First-principles data

Within r²SCAN+D3(BJ), a sheet of W2MoS6 (space group Cm) (2 layers) is found to have a calculated band gap of 1.33 eV.
Within PBEsol, MgCdHg4S6 (space group Cm) is found to have a bulk modulus B0 of 60 GPa.
Within r²SCAN+rVV10, a phosphorus atom occupying a tellurium lattice site (5-fold site) in Ba2SnTe3 (space group P-1) (1-in-18 replacement) is found to have a net spin magnetization integrated over the cell of 1 Bohr magnetons and a highest spin moment of any atom of 0.155 Bohr magnetons.
ordered CsRbAgP0.5As0.5 (space group Pm) was studied in PBEsol, where its hole eff. mass (directional harmonic avg.) equals 1.310 m₀ and its E_mix (ref. Cs4Ag2PAs and Rb4Ag2PAs, both Amm2) equals 2.235 meV atom⁻¹.
Within r2SCAN, Hf2Zr2Ni3As8 (space group P-4m2) is found to have a DOS near EF (about ±0.4 eV) of 0.404 states/eV per atom.
Within rev-vdW-DF2, Li2H6PtO6 (space group P-3) is found to have an E_f of -1.24 eV atom⁻¹.
The (0 1 0) face of Pd5Ag (space group Cmmm) (film thickness 17.6 Å) was studied in PBEsol (remark: doubtful), where its DOS near EF (about ±0.2 eV) equals 1.484 states/eV per atom.
SrMgPd (space group Pnma) was studied in LDA (remark: doubtful: it includes the strain energy of another functional's geometry), where its E_f equals -0.53 eV atom⁻¹.
Within LDA, a bismuth atom occupying a tin lattice site (site 6 of 6) in Sn6CGe5 (space group P1) (1-in-12 replacement) is found to have a DOS near EF (about ±0.4 eV) of 0.213 states/eV per atom.
MnGa6 (space group Cmcm) was studied in PBEsol, where its a-axis length equals 7.469 Å, its b equals 6.452 Å and its c equals 8.880 Å.
The (1 0 0) face of MoGeSi (space group P4/nmm) (film thickness 6.8 Å) was studied in r2SCAN, where its specific surface energy equals 2.12 J/m².
Within LDA, a (100) slab of CoGe2 (t ≈ 7 Å, outermost Co atoms replaced with Pt) is found to have a vacuum work function of 4.87 eV.
Within HSE06, the (1 0 0) face of CsNaHgTe2 (space group I-4m2) (film thickness 4.8 Å) is found to have a valence band maximum below the vacuum level of 4.48 eV.
Within rev-vdW-DF2, a neutral interstitial carbon atom in Pd3NiSb8 (space group R-3) (24-atom supercell, referenced to the pure elements) (remark: doubtful: it includes the strain energy of another functional's geometry) is found to have an E_form of 3.54 eV.
Within DD-r²SCANH, Sr2CuO2Cl (space group R-3m) is found to have a calculated largest Eg near the Fermi energy of 5.467 eV and a calculated ε(lowest unoccupied) − ε(highest occupied) of 5.467 eV.
Within HSE06, a neutral interstitial oxygen atom in Bi2Se3 (space group R-3c) (30-atom cell, Se-rich growth conditions) (remark: doubtful: it includes the strain energy of another functional's geometry) is found to have an E_form of -0.18 eV.